Simulation summary

DD-RSH-CAM gives Zn_Hg[0] (site 2 of 4) in trigonal ordered Mg₀.₁₂₅Hg₀.₅Zn₀.₃₇₅S in P3m1 (calculated in a cell of 48 atoms) a calculated largest eigenvalue gap in the neighborhood of the Fermi level of 1.833 eV and a calculated energy of the lowest unoccupied state relative to the highest occupied state of 1.833 eV.
r2SCAN-L predicts that orthorhombic Mg₈Au₃Sn₂ in Cmmm has a mean density of states in a window of roughly ±0.4 eV centred on E_F of 0.303 states/eV per atom.
r2SCAN gives V_Al[0] (next to 8 Al and 4 Mo) in tetragonal Mo₂RuAl₅ in P4/mmm (calculated in a cell of 32 atoms) an average outward displacement of the defect's nearest neighbors of -0.013 Å and a maximum atomic displacement in the host lattice of 0.081 Å.
PBEsol predicts that a neutral Al vacancy (next to 8 Al and 4 Ti) in TiCrAl6 in P4/mmm (32-atom cell, from the pure elements) has an energy of formation of 2.3 eV.